Simulation summary

cubic Ca3Pd6Al2 in Im-3m
functional: r2SCAN meta-GGA
stiffness matrix element C11: 125 GPa
stiffness matrix element C12: 67.3 GPa
stiffness matrix element C44: 50.4 GPa

orthorhombic TaMo2Si6 in C222
functional: r2SCAN meta-GGA
stiffness matrix element C44: 155 GPa
stiffness matrix element C55: 162 GPa
stiffness matrix element C66: 171 GPa

monoclinic BaSrAs2 in Cm
functional: r2SCAN+rVV10
stiffness matrix element C11: 82.9 GPa
stiffness matrix element C12: 14.3 GPa
stiffness matrix element C13: 29.6 GPa
stiffness matrix element C22: 78.6 GPa
stiffness matrix element C23: 24.0 GPa
stiffness matrix element C33: 60.9 GPa

monoclinic Nb3Se4 in C2/m
functional: r2SCAN meta-GGA
stiffness matrix element C46: 13.1 GPa

orthorhombic AgNiAuO4 in Imma
functional: r2SCAN+U
stiffness matrix element C11: 153 GPa
stiffness matrix element C12: 112 GPa
stiffness matrix element C13: 113 GPa
stiffness matrix element C22: 242 GPa
stiffness matrix element C23: 135 GPa
stiffness matrix element C33: 154 GPa

orthorhombic SrMnO(BO3) in Pnma
functional: r2SCAN+U
stiffness matrix element C11: 156 GPa
stiffness matrix element C12: 65.2 GPa
stiffness matrix element C13: 71.3 GPa
stiffness matrix element C22: 213 GPa
stiffness matrix element C23: 86.8 GPa
stiffness matrix element C33: 239 GPa

rhombohedral BiMg2InO6 in R3
functional: r2SCAN meta-GGA
stiffness matrix element C11: 266 GPa
stiffness matrix element C12: 110 GPa
stiffness matrix element C13: 87.7 GPa
stiffness matrix element C33: 229 GPa
stiffness matrix element C44: 78.8 GPa
stiffness matrix element C14: 3.9 GPa

orthorhombic Ba4Pt3Cu in Pmm2
functional: r2SCAN meta-GGA
stiffness matrix element C11: 63.7 GPa
stiffness matrix element C12: 30.4 GPa
stiffness matrix element C13: 28.5 GPa
stiffness matrix element C22: 62.8 GPa
stiffness matrix element C23: 27.9 GPa
stiffness matrix element C33: 49.5 GPa